adsorbed CHOH on Al-terminated Al3Ti(110) was studied in rev-vdW-DF2, where its minimum bond length from adsorbed-species carbon to surface aluminum equals 1.96 Å, its minimum bond length from adsorbed-species carbon to surface titanium equals 2.30 Å, its minimum bond length from adsorbed-species oxygen to surface aluminum equals 1.87 Å, its C–H bond distance in the adsorbate equals 1.09 Å, its C–O bond distance in the adsorbate equals 1.60 Å and its O–H bond distance in the adsorbate equals 0.98 Å.
Within rev-vdW-DF2, C adsorbed on the Al/Sc-terminated (111) surface of Al3Sc with 14.6 preadsorbed N atoms per nm² (slab area 1.16 × 10⁻¹⁴ cm² per cell) (remark: the surface itself rearranges; the layer rearranges into a higher form than its reference, and a lower one may exist; the layer has a lower arrangement that the search missed; may include a further rebuilding of the surface) is found to have a minimum bond length from adsorbed-species carbon to surface aluminum of 2.04 Å and a minimum bond length from adsorbed-species carbon to surface scandium of 2.20 Å.